Computed values

HISS run on rhombohedral YAgOSe(11-20) slab (space group R-3m, rhombohedral), 5.9 Å slab (remark: doubtful: the cells may differ in a second way, such as a distortion that only some of them made, so their differences needn't come from the stated change) finished: ionization energy = 5.61 eV
DFT (r2SCAN) run on orthorhombic GaB4As5(1 0 0) slab (space group Imm2, orthorhombic), 6.9 Å slab finished: ionization energy = 5.45 eV
HSE12s run on monoclinic TiTaO4(0 0 1) slab (space group P21/c, monoclinic), 10.1 Å slab finished: ionization energy = 6.00 eV
hybrid DFT (HSE06) run on orthorhombic Ca2CdAs2(1 1 0) slab (space group Cmc21, orthorhombic), 12.4 Å slab finished: ionization energy = 3.55 eV
optB88-vdW run on tetragonal CdS (cadmium(II) sulfide) (space group P42/mnm, tetragonal), (1 0 1) slab, 10.7 Å slab finished: ionization energy = 6.11 eV; vs experimental value: CdS (P63mc): ionisation energy = 7.21 eV
HISS run on monoclinic BaN3Cl(0 1 0) slab (space group P21/m, monoclinic), 4.4 Å slab finished: ionization energy = 7.70 eV
DFT (r2SCAN) run on monoclinic CsH2N(1 1 0) slab (space group P21/m, monoclinic), 9.6 Å slab finished: ionization energy = 2.89 eV
DFT (r2SCAN) run on monoclinic SrVO3(0 1 0) slab (space group P21/m, monoclinic), 5.9 Å slab finished: ionization energy = 3.35 eV